Calculated properties

Within r2SCAN, Cs2PbF4 in No. 139 is found to have an average Bader volume per Cs atom of 37.7 Å3, an average Bader volume per Pb atom of 20.5 Å3 and an average Bader volume per F atom of 18.2 Å3. Within r2SCAN, NiRhCu2 in No. 99 is found to have an average Bader volume per Ni atom of 10.8 Å3, an average Bader volume per Rh atom of 14.4 Å3 and an average Bader volume per Cu atom of 11.3 Å3. Fe3O4F2 in No. 12 was studied in r2SCAN+U, where its average Bader volume per Fe atom equals 7.4 Å3, its average Bader volume per O atom equals 12.5 Å3 and its average Bader volume per F atom equals 11.7 Å3. Fe4Rh5 in No. 139 was studied in r2SCAN, where its average Bader volume per Fe atom equals 11.2 Å3 and its average Bader volume per Rh atom equals 15.1 Å3. La6Ir2PtAu3 in No. 12 was studied in r2SCAN, where its average Bader volume per La atom equals 22.6 Å3, its average Bader volume per Ir atom equals 32.4 Å3, its average Bader volume per Pt atom equals 32.9 Å3 and its average Bader volume per Au atom equals 34.9 Å3. Within r2SCAN, Nb2Pd8As in No. 71 is found to have an average Bader volume per Nb atom of 13.1 Å3, an average Bader volume per Pd atom of 16.7 Å3 and an average Bader volume per As atom of 13.9 Å3. Within r2SCAN, Hf7As4 in No. 12 is found to have an average Bader volume per Hf atom of 16.8 Å3 and an average Bader volume per As atom of 23.2 Å3. Within r2SCAN+rVV10, C2PCl9 in R-3m is found to have an average Bader volume per C atom of 6.7 Å3, an average Bader volume per P atom of 7.4 Å3 and an average Bader volume per Cl atom of 27.2 Å3. SrYGa3O7 in Cmm2 was studied in r2SCAN, where its average Bader volume per Sr atom equals 17.4 Å3, its average Bader volume per Y atom equals 13.2 Å3, its average Bader volume per Ga atom equals 8.8 Å3 and its average Bader volume per O atom equals 15.4 Å3. Within r2SCAN+rVV10, C30H24CoN4O8 in P-1 is found to have an average Bader volume per N atom of 12.7 Å3, an average Bader volume per H atom of 5.2 Å3, an average Bader volume per Co atom of 9.2 Å3, an average Bader volume per C atom of 9.5 Å3 and an average Bader volume per O atom of 16.7 Å3. Ag2Zn(CO3)2 in No. 12 was studied in r2SCAN, where its average Bader volume per Ag atom equals 17.4 Å3, its average Bader volume per Zn atom equals 8.5 Å3, its average Bader volume per C atom equals 3.0 Å3 and its average Bader volume per O atom equals 12.2 Å3. Within r2SCAN+U+rVV10, Tl2WI2Cl4 in C2/m is found to have an average Bader volume per Tl atom of 31.3 Å3, an average Bader volume per W atom of 13.9 Å3, an average Bader volume per I atom of 40.5 Å3 and an average Bader volume per Cl atom of 29.3 Å3.